DFT results

With HSE06 on r²SCAN geometries, we obtain for an O atom (bonded to 1 In, 1 Ga and 2 Zn; 3.85 Å from the defect) at interstitial H (charge -1; as a hydroxyl; nearest metals Zn at 2.4 Å, Zn at 2.5 Å, Ga at 2.5 Å, Ga at 2.5 Å and In at 2.8 Å) in glassy InGaZnO4 (remark: such values missed their lab check; a learned potential made the glass; metals trap two of the electrons, and in HSE06 such forms are almost never as stable as charge +1) an oxygen-17 quadrupolar coupling C_Q of -3.02 MHz.